Calculated properties

| Crystal | Space group | Case | Method | Computed band gap [eV] | lab value |
|---|---|---|---|---|---|
| SbTeI | C2/m | - | r²SCAN+D4 | 0.96 | SbTeI (phase not stated): optical gap = 1.28 eV (in the basal plane, light polarised E perpendicular to c) |
| NiHfS₂Br₂ | R3̄m | - | DFT-HSE06 | 2.12 | - |
| PbPd(CO₃)₂ | P1̄ | - | DFT-HSE06 | 3.39 | - |
| CdBeSi₂O₆ | C222 | - | DFT-HSE06 | 5.17 | - |
| Ba₃Cu₂S₂F₄ | I4/mmm | - | DFT-HSE06 | 2.90 | - |
| K₃SbS₄ | I4̄3m | - | DFT-HSE06 | 3.37 | - |
| CaCdF₄ | R3̄m | - | DFT-HSE06 | 6.11 | - |
| TlSbSe₂ | Cm | - | r²SCAN+rVV10 | 0.54 | TlSbSe2 (monoclinic, P21): band gap = 0.82 eV (single crystal) |
| LiP₅ | Amm2 | - | DFT-r2SCAN | 0.00 | - |
| BaIn₂Al₂ | P4/nmm | nonmagnetic calculation | DFT-r2SCAN | 0.00 | - |
| VCoB | Pnma | - | DFT-r2SCAN | 0.00 | - |
| Ca₃Sb₂I₆ | R3̄m | - | DFT-HSE06 | 1.15 | - |
| Hg₂MoTe₂O₈ | P1̄ | - | DFT-r2SCAN | 2.62 | - |
| Pb₂(SeO₃)F₂ | Cm | - | DFT-HSE06 | 3.89 | - |
| As₂TeS₂ | P2₁/c | - | r²SCAN+rVV10 | 1.56 | - |
| Rb2HfBr6 | P63mc | - | DFT-HSE06 | 4.28 | - |